DFT results

Compound; System; Functional; Remark; d_min(Ta–Al), adsorbate Ta to surface Al [angstrom]; Nearest-neighbor distance from adsorbate Ta to surface Ta [angstrom]; Ta-F bond length of the adsorbed species [angstrom]
TaF/Al-terminated Al3Ta(110) with an F precoverage of 8.6 nm⁻²; 1.4 nm² cell; rev-vdW-DF2; "the surface itself rearranges; the layer rearranges into a higher form than its reference, and a lower one may exist"; 2.64; 2.86; 1.88